Within r2SCAN meta-GGA, BaSrLaTaO₆ (space group Cm, monoclinic) (remark: doubtful) is found to have a hole effective mass (harmonic mean over directions) of 3.317 m0.
Cs₄CdSc₂Cl₁₂ (space group R3̄m, rhombohedral) was studied in DFT (PBEsol) (remark: doubtful), where its hole effective mass (harmonic mean over directions) equals 1.712 m0.
Within DFT-LDA, KLiTeBr₄Cl₂ (space group C2, monoclinic) (remark: doubtful) is found to have a hole effective mass (harmonic mean over directions) of 5.520 m0.
Within r²SCAN-L, Sb₂SSe₂ (space group R3m, rhombohedral) is found to have a hole effective mass (harmonic mean over directions) of 0.755 m0.
SrZrN₂ (space group I4̄2d, tetragonal) (at 6 GPa) was studied in r²SCAN-L, where its hole effective mass (harmonic mean over directions) equals 1.028 m0.
KRhSe₂ (space group R3̄m, rhombohedral) was studied in r2SCAN meta-GGA, where its hole effective mass (harmonic mean over directions) equals 1.242 m0.
Within DFT (PBEsol), LaSF (space group P4/nmm) is found to have a hole effective mass (harmonic mean over directions) of 1.131 m0.
Within r2SCAN meta-GGA, TlI-type SnS (+1% biaxial strain in the (010) plane) is found to have a hole effective mass (harmonic mean over directions) of 0.141 m0, a strain energy Es of 1.755 meV atom⁻¹ and a mean biaxial stress (tension positive) of 1.158 GPa. In experiments on unstrained SnS (orthorhombic, Pnma), the hole mass is 0.95 m_e (density-of-states).